Calculated properties

| Compound | Case | Theory | Remark | Result |
|---|---|---|---|---|
| otherwise bare Si(001)-(2×1) | reaction SH* → S* + H* (decomposition of an adsorbed fragment; the group's H moves to a surface Si atom that is two bonds from its site, and its S atom bonds to a surface Si atom that is two bonds from its site) at the two atoms of one dimer (Si-SH and Si-H), 2.36 nm² simulation cell | r²SCAN+rVV10 | its electronic state is in doubt | ZPE correction to the reaction energy 0.01 eV |
| α-cristobalite SiO₂(101) with single silanols (one OH per surface Si) at 4.9 per nm² | reaction O-HfI3* + H2O → O-HfI2(OH)* + HI (co-reactant's ligand exchange; following O-H* + HfI4 → O-HfI3* + HI; the grafted Hf is bonded to one O and one OH of the surface), 1.63 nm² simulation cell | rev-vdW-DF2//r²SCAN+rVV10 | r2SCAN+rVV10 missed its lab check on barriers | Ea (relative to the adsorbed state) 0.96 eV; apparent barrier referenced to separated reactants -0.08 eV; reverse activation barrier with an intermediate as starting state 0.23 eV; overall reaction barrier, maximum energy rise from any state to a subsequent state, including product desorption 1.07 eV |